Simulation summary

compound, space group, theory, shear modulus (VRH average) [GPa], isotropic Young's modulus in the Voigt–Reuss–Hill (VRH) scheme [GPa], highest phonon frequency at q = 0 for the cell used in the calculation [1/cm], polycrystalline Poisson's ratio ν (Hill average), longitudinal sound speed in the polycrystalline material [km/s], transverse sound velocity vt of the polycrystalline aggregate [km/s]
orthorhombic Ca3PClIBr, "Pmmm, No. 47", PET-OMAD-S (machine-learned potential), 24.45, 60.31, 259.5, 0.233, 4.644, 2.740